DFT results

tetragonal RuAl2 (I4/mmm, no. 139), CB electrons; r²SCAN + SOC (remark: The undoped crystal's own electrons and holes change the coefficient by 10 μV/K or more up to 10²⁰ per cm³ at 300 K, up to 10²¹ at 600 K and up to 10²¹ at 900 K, and the second set's often at heavier doping and lower temperature too. Those values, of which some even have their sign reversed, hang on the overlap, and on giving electrons and holes the same relaxation time. HSE06 gives these bands a gap of 0.45 eV); thermoelectric power (TEP) at 300 K with doping of 1e+18 per cubic centimetre: 41 μV/K; thermoelectric power (TEP) at 300 K with doping of 1e+19 per cubic centimetre: 32 μV/K; thermoelectric power (TEP) at 300 K with doping of 1e+20 per cubic centimetre: -49 μV/K; thermoelectric power (TEP) at 300 K with doping of 1e+21 per cubic centimetre: -98 μV/K